Calculated properties

Ni3P2 [P-4m2], +2% [100] uniaxial strain / r²SCAN / cell parameter along the c axis: 5.764 Å / density ρ: 6.535 g/cc / mean distance to the closest neighbouring atom: 2.192 Å / shortest bond length from P to its first coordination sphere: 2.183 Å / longest P–X distance (X = first-shell neighbor): 2.374 Å / average Poisson strain: -0.772 %